| Compound | Space group | Case | Functional | Remark | Result |
|---|---|---|---|---|---|
| zinc-blende gallium(III) arsenide | F-43m, cubic | H interstitial defect adjacent to S substituting for As, net spin 0 μB at charge +2 and 1 μB at charge +1, in a metastable form at charge +2 | DFT-HSE06 | one charge is never the lowest (negative U); the pair isn't bound at some charges; such barriers missed their lab check, and real ones can be far lower | classical capture barrier from the configuration-coordinate curves (hole capture at charge +1) 0.03 eV; Marcus capture barrier (hole capture at charge +1) 0.01 eV |
| zinc-blende gallium antimonide | F-43m, cubic | Ti substituting for Ga, net spin 1 μB at charge 0 and 2 μB at charge -1 | HISS | from an extrapolated curve; such barriers missed their lab check, and real ones can be far lower | classical capture barrier from the configuration-coordinate curves (hole capture at charge -1) 0.49 eV |
| α-quartz silicon dioxide | - | Na interstitial defect adjacent to Ge substituting for Si, net spin 1 μB at charge 0 and 0 μB at charge -1, in a metastable form at charge -1 | DD-r²SCAN | one charge is never the lowest (negative U); such barriers missed their lab check, and real ones can be far lower | classical capture barrier from the configuration-coordinate curves (electron capture at charge 0) 0.25 eV; Marcus capture barrier (electron capture at charge 0) 0.19 eV |
| beta-silicon nitride | - | vacant N site adjacent to Ti substituting for Si, on the N site with 3 Si neighbours at a mean 1.73 Å, net spin 0 μB at charge -1 and 1 μB at charge -2, in a metastable form at charge -2 | DFT-HSE06 | such barriers missed their lab check, and real ones can be far lower | classical capture barrier from the configuration-coordinate curves (electron capture at charge -1) 0.36 eV; Marcus capture barrier (electron capture at charge -1) 0.36 eV |
| tetragonal SrTiO3 | I4/mcm | vacancy of Ti, net spin 0 μB at charge 0 and 1 μB at charge -1, in a metastable form at charge 0 | DFT-HSE06 | a lower electronic state was found; one charge is never the lowest (negative U); one charge would lose its carrier to a band; depends on the cell's size; may include a distortion of the host itself; such barriers missed their lab check, and real ones can be far lower | classical capture barrier from the configuration-coordinate curves (electron capture at charge 0) 1.23 eV; Marcus capture barrier (electron capture at charge 0) 1.22 eV; classical capture barrier from the configuration-coordinate curves (hole capture at charge -1) 0.30 eV; Marcus capture barrier (hole capture at charge -1) 0.28 eV |
| monoclinic hafnium dioxide | P2₁/c, monoclinic | W interstitial defect, net spin 0 μB at charge +4 and 1 μB at charge +3 | HISS | the spin is unsure; a lower electronic state was found; an unsure charge correction; such barriers missed their lab check, and real ones can be far lower | classical capture barrier from the configuration-coordinate curves (electron capture at charge +4) 1.96 eV; Marcus capture barrier (electron capture at charge +4) 1.67 eV |
| α-aluminium oxide | - | Re substituting for Al, net spin 2 μB at charge +2 and 3 μB at charge +1 | DD-r²SCAN | such barriers missed their lab check, and real ones can be far lower | classical capture barrier from the configuration-coordinate curves (hole capture at charge +1) 0.61 eV; Marcus capture barrier (hole capture at charge +1) 0.44 eV |
| rutile titania | P4₂/mnm, tetragonal | Ir substituting for Ti, net spin 3 μB at charge +2 and 2 μB at charge +1 | DD-r²SCAN | depends on the cell's size; the host also self-traps holes; from an extrapolated curve; such barriers missed their lab check, and real ones can be far lower | classical capture barrier from the configuration-coordinate curves (hole capture at charge +1) 0.03 eV |
| zinc-blende ZnSe | F-43m, cubic | As substituting for Se, net spin 0 μB at charge +1 and 1 μB at charge 0 | DFT-r2SCAN | one vibration describes it poorly; one charge would lose its carrier to a band; from an extrapolated curve; such barriers missed their lab check, and real ones can be far lower | classical capture barrier from the configuration-coordinate curves (hole capture at charge 0) 0.49 eV |
| bixbyite indium sesquioxide | Ia-3, cubic | vacant In site adjacent to Mg substituting for In, on the In site with 6 O neighbours at a mean 2.18 Å and the In site with 6 O neighbours at a mean 2.19 Å, net spin 4 μB at charge +2 and 3 μB at charge +1 | HISS | the same atoms are lower as another defect; from an extrapolated curve; such barriers missed their lab check, and real ones can be far lower | classical capture barrier from the configuration-coordinate curves (electron capture at charge +2) 0.36 eV |
| rutile GeO2 | P42/mnm | Fe on Ge's site, net spin 3 μB at charge +1 and 2 μB at charge 0 | DD-r²SCAN | such barriers missed their lab check, and real ones can be far lower | classical capture barrier from the configuration-coordinate curves (hole capture at charge 0) 0.00 eV; Marcus capture barrier (hole capture at charge 0) 0.00 eV |
| B4 zinc(II) oxide | - | Ru substituting for Zn, net spin 1 μB at charge +3 and 0 μB at charge +2 | HISS | such barriers missed their lab check, and real ones can be far lower | classical capture barrier from the configuration-coordinate curves (electron capture at charge +3) 1.02 eV; Marcus capture barrier (electron capture at charge +3) 1.16 eV; classical capture barrier from the configuration-coordinate curves (hole capture at charge +2) 0.05 eV; Marcus capture barrier (hole capture at charge +2) 0.06 eV |